Computed values

With PBEsol on r2SCAN+rVV10 geometries, we obtain for a slab model of the monoclinic HfO2 (-111) surface (P21/c, free-standing, 5 cation layers) (with 4 HF taken up on each face per 44 Å² cell) (remark: not checked against measurements; sensitive to the arrangement of H) a magnitude of the vacuum-level step across the film of 0.00 eV.

Calculations on a Pca2_1 ZrO2 (110) slab in vacuum (8 cation layers) (polar axis c, with 1 HF taken up on each face per 37 Å² cell) with HSE06 on r2SCAN+rVV10 geometries (remark: not checked against measurements; sensitive to the arrangement of H) yield a magnitude of the vacuum-level step across the film of 0.01 eV and an IP − IP_bare (each from the bulk valence band edge and averaged over both faces) of 1.51 eV.